First-principles data

When the reaction N-H* + HfCp(NMe2)3 → N-Hf(C5H5)(NMe2)2* + HNMe2 (HfCp(NMe2)3 = (cyclopentadienyl)tris(dimethylamido)hafnium) at a full inhibitor layer of acetylacetone (enol) (bound by Hacac + NH2* → C5H7O2* + NH3; 3.4 per nm²), less one molecule per cell, on a-Si$_{3}$N$_{4}$ surface bearing 4.3 NH$_{2}$ groups and 4.3 NH groups per nm² (in-plane cell area 1.16 nm²) is calculated with optB88-vdW//r2SCAN+rVV10 (remark: not checked against measurements; from a constrained structure, not a true saddle; its edge-sharing tetrahedra may be unusually reactive; one patch of a glass that a learned potential made; the slab has a lower form), the apparent activation energy relative to the separated reactants is 1.11 eV, the ΔE‡ (from the adsorbed state) is 2.27 eV and the ΔE$_{TS}$, inhibited minus uninhibited surface, each at its best site is 1.72 eV. We ran ωB97M-V//ωB97X-D3(BJ) on the gas-phase dissociative ionization e⁻ + CF3CH2CH3 → CH3CHCF3⁺ + H + 2 e⁻ (parent molecule: 1,1,1-trifluoropropane) and found that its thermodynamic threshold energy at 0 K is 13.03 eV. When the gas-phase dissociative electron attachment e⁻ + TaCl4(OSiMe3) → TaCl3(OSiMe3)⁻ + Cl is calculated with ωB97M-V//ωB97X-D3(BJ) (remark: not checked against measurements; far from the other functionals; spin-contaminated), the thermodynamic threshold energy at 0 K is 2.20 eV. When an In atom (with a share of the trapped electrons; neighbours O at 2.27, 2.30, 2.35, 2.44 and 2.51 Å; H at 2.03 Å; nearest metal Ga at 2.73 Å; 1.74 Å from the defect) at an O vacancy holding one H (charge -1; as H on metal; the missing O was bonded to 2 In and 1 Ga; nearest metals Ga at 1.7 Å, In at 1.8 Å, In at 2.2 Å, Ga at 3.3 Å and Zn at 3.5 Å) in amorphous InGaZnO4 (cooled at 3 K/ps) is calculated with r2SCAN (remark: a learned potential made the glass; it may ionize in a larger cell; metals trap two of the electrons, and in HSE06 such forms are almost never as stable as charge +1), the change in s-orbital occupation in the atomic sphere relative to the same atom in the defect-free structure is 0.10. When a surface Rh atom (bonded to 9 Rh, and to Si of the adsorbate; 0.1 Å above the adsorbate-free surface's top heavy atom) beside reacted SiCl4 (split into Cl3Si (on Rh) and Cl (on Rh)) on Rh(111) (clean surface) (adsorbed at a surface density of 1.01 × 10¹⁴ per cm²) is calculated with r2SCAN+rVV10 (remark: other products may be lower), the length of the shortest rhodium–rhodium bond is 2.64 Å, the longest Rh–Rh bond is 2.74 Å and the d(Rh–Si_ads) is 2.21 Å. We ran r2SCAN+rVV10 on wurtzite Al$_{0.75}$Sc$_{0.25}$N co-doped with Be on 4.17% of cation sites and O on 4.17% of anion sites (zero stress, one Al$_{34}$Sc$_{12}$Be$_{2}$N$_{46}$O$_{2}$ special quasirandom structure (SQS)) (remark: the same calculation in HSE06 missed its lab check) and found that its theoretical bandgap energy (counting any defect levels) is 3.88 eV. We ran transition-state theory on HSE06-D3(BJ)//r2SCAN+rVV10 on (cyclopentadienyl)tris(dimethylamido)hafnium adsorbed on amorphous HfO$_{2}$ with 6.7 OH/nm² (1.19 nm² supercell, gas pressure 10 Pa) (remark: not checked against measurements; includes a rearrangement of the surface; one patch of a glass that a learned potential made) and found that its log10 of the equilibrium fractional coverage of the molecular (non-dissociated) precursor state at 250 °C, ignoring its reactions is -3.2. We ran transition-state theory on ωB97M-V//r2SCAN+rVV10 on the reaction Ru(tmm)(CO)3 → Ru(tmm)(CO)2* + CO (Ru(tmm)(CO)3 = tricarbonyl(trimethylenemethane)ruthenium) on hydroxylated monoclinic ZrO2(-111), with 4.5 bridging OH per nm² (1.33 nm² cell, gas at 10 Pa) (remark: r2SCAN+rVV10 missed its lab check on sticking probabilities) and found that its activation energy of the reaction from the adsorbed state, from the local Arrhenius slope at 250 °C is 1.49 eV, its log10 k$_{fwd}$ (k$_{fwd}$ in s⁻¹, adsorbed reactant) at 250 °C is -1.6, its log10 of the backward rate constant (s⁻¹) at 250 °C is 8.4 and its base-10 logarithm of the reactive sticking coefficient, 250 °C is -12.2.